Computed values

1. amorphous InGaZnO4 (cooled at 270 K/ps), In atom (bonded to 5 O at 2.09 to 2.20 Å), defect-free, quenched sample 3: HSE06 on r2SCAN geometries (remark: such values missed their lab check, which had only other elements; a learned potential made the glass; the sign means little, as η is near 1) ¹¹⁵In quadrupolar coupling constant C_Q 221 MHz